| Crystal | System | Theory | Remark | Result |
|---|---|---|---|---|
| gaseous PO2⁻ | singlet, anion of: phosphorus dioxide | ωB97X-D3(BJ) | - | zero-point energy EZP 0.175 eV |
| gaseous Re(NH2)⁻ | sextet, anion of: amidorhenium | ωB97X-D3(BJ) | a structure keeps a stray imaginary mode | zero-point energy EZP 0.599 eV |
| gaseous SeI3⁻ | singlet, anion of: selenium triiodide | ωB97X-D3(BJ) | - | zero-point energy EZP 0.046 eV |
| gaseous InH(OH2)⁺ | doublet, cation of: aquahydridoindium | ωB97X-D3(BJ) | - | zero-point energy EZP 0.775 eV; lowest harmonic vibrational frequency 227 1/cm; maximum harmonic wavenumber ν̃_max 3875 1/cm |